* Al–C2H5 bond cleavage in adsorbed Al(C2H5), giving Al* + C2H5*, on Al/Ni-terminated NiAl(110): harmonic transition-state theory on optB88-vdW//rev-vdW-DF2 (remark: the same calculation in rev-vdW-DF2 missed its lab check on barriers) log10 of the forward rate constant in s⁻¹ (200 °C) -2.5, log10 of the forward rate constant in s⁻¹ (300 °C) 0.1, log10 of the forward rate constant in s⁻¹ (400 °C) 1.8, log10 of the backward rate constant in s⁻¹ (300 °C, per site at unit coverages) 10.4
* the reaction CHCH2OH* → CCH2OH* + H* on Ru(0001): harmonic transition-state theory on optB88-vdW//rev-vdW-DF2 (remark: the same calculation in rev-vdW-DF2 missed its lab check on barriers) log10 of the forward rate constant in s⁻¹ (200 °C) 12.0, log10 of the forward rate constant in s⁻¹ (300 °C) 12.3, log10 of the forward rate constant in s⁻¹ (400 °C) 12.5, log10 of the backward rate constant in s⁻¹ (300 °C, per site at unit coverages) 7.7
* Mo(110): Mo((CH3)3CN)Cl2* -> MoCl2* + (CH3)3CN*: harmonic transition-state theory on optB88-vdW//rev-vdW-DF2 (remark: the same calculation in rev-vdW-DF2 missed its lab check on barriers; a bond is so stretched that an adsorbate may be little more than its pieces) log10 of the forward rate constant in s⁻¹ (200 °C) 7.2, log10 of the forward rate constant in s⁻¹ (300 °C) 8.1, log10 of the forward rate constant in s⁻¹ (400 °C) 8.8
* CH3C(O)2CHC(CH3)O* → CH3C(CH)O* + CH3C(O)O* on Rh(111): harmonic transition-state theory on r²SCAN+rVV10//rev-vdW-DF2 (remark: the same calculation in rev-vdW-DF2 missed its lab check on barriers; the slab's lower magnetic state isn't used) log10 of the forward rate constant in s⁻¹ (200 °C) 10.6, log10 of the forward rate constant in s⁻¹ (300 °C) 11.1, log10 of the forward rate constant in s⁻¹ (400 °C) 11.4, log10 of the backward rate constant in s⁻¹ (300 °C, per site at unit coverages) -3.7
* the reaction SiF4* → SiF3* + F* on Si-terminated NbSi2(10-12): harmonic transition-state theory on rev-vdW-DF2 (remark: this method missed its lab check on barriers) log10 of the forward rate constant in s⁻¹ (200 °C) 4.9, log10 of the forward rate constant in s⁻¹ (300 °C) 6.1, log10 of the forward rate constant in s⁻¹ (400 °C) 6.9, log10 of the backward rate constant in s⁻¹ (300 °C, per site at unit coverages) 3.8, log10 of the reaction probability per collision from the gas (300 °C) -7.1
* the reaction HCN* → CH* + N* on Si/Ti-terminated C54-TiSi2(131) (axes a < b < c): harmonic transition-state theory on RPBE//rev-vdW-DF2 (remark: the surface itself rearranges) log10 of the forward rate constant in s⁻¹ (200 °C) 6.2, log10 of the forward rate constant in s⁻¹ (300 °C) 7.4, log10 of the forward rate constant in s⁻¹ (400 °C) 8.2
* MoSi2(10-11) surface reaction CHOH* → HCO* + H* (hexagonal crystal structure, Si-terminated slab): harmonic transition-state theory on rev-vdW-DF2 (remark: this method missed its lab check on barriers) log10 of the forward rate constant in s⁻¹ (200 °C) 6.7, log10 of the forward rate constant in s⁻¹ (300 °C) 7.6, log10 of the forward rate constant in s⁻¹ (400 °C) 8.3, log10 of the backward rate constant in s⁻¹ (300 °C, per site at unit coverages) 0.2
* the reaction CCCHO* → CCCO* + H* on Cu(111): harmonic transition-state theory on rev-vdW-DF2 (remark: this method missed its lab check on barriers) log10 of the forward rate constant in s⁻¹ (200 °C) 2.8, log10 of the forward rate constant in s⁻¹ (300 °C) 4.6, log10 of the forward rate constant in s⁻¹ (400 °C) 5.9, log10 of the backward rate constant in s⁻¹ (300 °C, per site at unit coverages) 5.8
* Ti(NH3)F2* → Ti(NH2)(HF)F* on N/Ti-terminated TiN(100): harmonic transition-state theory on r²SCAN+rVV10//rev-vdW-DF2 (remark: the same calculation in rev-vdW-DF2 missed its lab check on barriers; probably too high; only an estimate, as no saddle converged) log10 of the forward rate constant in s⁻¹ (200 °C) -9.8, log10 of the forward rate constant in s⁻¹ (300 °C) -5.7, log10 of the forward rate constant in s⁻¹ (400 °C) -2.8, log10 of the backward rate constant in s⁻¹ (300 °C) 6.8
* IrH(PF3)3* → IrH(PF3)2* + PF3* on Ir(111): harmonic transition-state theory on RPBE//rev-vdW-DF2 (remark: the saddle is mainly another motion than the bond's breaking) log10 of the forward rate constant in s⁻¹ (200 °C) 11.8, log10 of the forward rate constant in s⁻¹ (300 °C) 11.9, log10 of the forward rate constant in s⁻¹ (400 °C) 11.9, log10 of the backward rate constant in s⁻¹ (300 °C, per site at unit coverages) 4.1
* elementary step *SiIOC(CH3)(CHC(CH3)(O)) → *acac + *SiI over CoSi2(111) (Si-terminated), acac: acetylacetonate: harmonic transition-state theory on optB88-vdW//rev-vdW-DF2 (remark: the same calculation in rev-vdW-DF2 missed its lab check on barriers) log10 of the forward rate constant in s⁻¹ (200 °C) 0.1, log10 of the forward rate constant in s⁻¹ (300 °C) 2.4, log10 of the forward rate constant in s⁻¹ (400 °C) 4.1, log10 of the backward rate constant in s⁻¹ (300 °C, per site at unit coverages) 4.1
* reaction Sc(Me-amd)3* → Sc(CH3NC(CH3)NCH2)(Me-amd)2* + H* on Al/Sc-terminated Al3Sc(111), Me-amd: N,N'-dimethylacetamidinate: harmonic transition-state theory on r²SCAN+rVV10//rev-vdW-DF2 (remark: the same calculation in rev-vdW-DF2 missed its lab check on barriers) log10 of the forward rate constant in s⁻¹ (200 °C) 4.3, log10 of the forward rate constant in s⁻¹ (300 °C) 5.9, log10 of the forward rate constant in s⁻¹ (400 °C) 7.0, log10 of the backward rate constant in s⁻¹ (300 °C, per site at unit coverages) 2.8, log10 of the reaction probability per collision from the gas (300 °C) 0.0
* scission of surface-bound SiCl3CH2CHCH2 into surface-bound CH2CHCH2 and SiCl3 on the Ni/Si termination of NiSi(111): harmonic transition-state theory on r²SCAN+rVV10//rev-vdW-DF2 (remark: the same calculation in rev-vdW-DF2 missed its lab check on barriers; only an estimate, as no saddle converged) log10 of the forward rate constant in s⁻¹ (200 °C) -10.6, log10 of the forward rate constant in s⁻¹ (300 °C) -6.3, log10 of the forward rate constant in s⁻¹ (400 °C) -3.3, log10 of the backward rate constant in s⁻¹ (300 °C, per site at unit coverages) -16.0, log10 of the reaction probability per collision from the gas (300 °C) -8.1
* reaction between adsorbed CpTiCl3 and adsorbed AlH3 to form adsorbed CpTiCl2 and AlH3Cl on γ-TiAl(110) with Al termination: harmonic transition-state theory on rev-vdW-DF2 (remark: this method missed its lab check on barriers; the path may rise further; only an estimate, as no saddle converged; further bonds break past the saddle) log10 of the forward rate constant in s⁻¹ (200 °C, per site at unit coverages) 8.7, log10 of the forward rate constant in s⁻¹ (300 °C, per site at unit coverages) 9.3, log10 of the forward rate constant in s⁻¹ (400 °C, per site at unit coverages) 9.8
* reaction TaBr5* + Al* → TaBr4* + AlBr* on Al-terminated Al3Ta(110): harmonic transition-state theory on r²SCAN+rVV10//rev-vdW-DF2 (remark: the same calculation in rev-vdW-DF2 missed its lab check on barriers; the saddle has no imaginary mode on a rigid slab; a lower path, on which other bonds change too, may exist; further bonds break past the saddle) log10 of the forward rate constant in s⁻¹ (200 °C, per site at unit coverages) 3.9, log10 of the forward rate constant in s⁻¹ (300 °C, per site at unit coverages) 5.3, log10 of the forward rate constant in s⁻¹ (400 °C, per site at unit coverages) 6.4
* surface dissociation step CH3O* + * → CH3* + O* on Al/Ir-terminated IrAl(110): harmonic transition-state theory on optB88-vdW//rev-vdW-DF2 (remark: the same calculation in rev-vdW-DF2 missed its lab check on barriers) log10 of the forward rate constant in s⁻¹ (200 °C) -1.8, log10 of the forward rate constant in s⁻¹ (300 °C) 0.9, log10 of the forward rate constant in s⁻¹ (400 °C) 2.8, log10 of the backward rate constant in s⁻¹ (300 °C, per site at unit coverages) -3.1
* conversion of MoO(OH)Br2* and H* to MoOBr2* and H2O* on the mixed Mo–N termination of β-Mo2N(001): harmonic transition-state theory on RPBE//rev-vdW-DF2 (remark: the saddle is only one stage's, and another may be higher; DFT didn't follow the whole path) log10 of the forward rate constant in s⁻¹ (200 °C, per site at unit coverages) -7.3, log10 of the forward rate constant in s⁻¹ (300 °C, per site at unit coverages) -3.7, log10 of the forward rate constant in s⁻¹ (400 °C, per site at unit coverages) -1.1, log10 of the backward rate constant in s⁻¹ (300 °C, per site at unit coverages) 7.4